DFT results

| formula | system | functional | remark | result |
|---|---|---|---|---|
| bare Ta(110) slab | surface Ta atom (bonded to H and 10 Ta, and to Si of the adsorbate; level with the adsorbate-free surface's top heavy atom) beside reacted SiH2I2 (split into SiH (on Ta), H (on Ta) and 2 × I (on Ta)), at a coverage of 0.81/nm² | r2SCAN ΔSCF on r2SCAN+rVV10 geometries | its lab check passed, but had no case like this; other products may be lower | core-level Ta 4f7/2 binding energy (from the Fermi level, calibrated to one measured line) 21.79 eV; core-level Ta 4f7/2 binding-energy shift (relative to the substrate's own line) 0.22 eV; initial-state part of the Ta 4f7/2 shift (relative to the substrate's own line) 0.19 eV; final-state (screening) part of the Ta 4f7/2 shift (relative to the substrate's own line) 0.03 eV |
| clean, distorted cubic TaN(100) surface | surface Ta atom (bonded to 5 N, and to Cl and Zr of the adsorbate; 0.5 Å below the adsorbate-free surface's top heavy atom; one of 2 alike) beside intact adsorbed ZrCl4, at a coverage of 0.65/nm² | PBEsol ΔSCF on r2SCAN+rVV10 geometries | its lab check passed, but had no case like this; the thin slab distorts; the surface is metastable, as it has a lower form; the slab is probably too thin, so it may be 0.4 eV off; its calibration, in a metal, may not carry over | core-level Ta 4f7/2 binding energy (from the Fermi level, calibrated to one measured line) 23.69 eV |